DFT results

- bismuth niobate in I41/a: HSE06+BSE binding energy of the first direct exciton 0.407 eV, lowest bright exciton energy 3.955 eV, refractive index at 589 nm including excitonic effects 2.517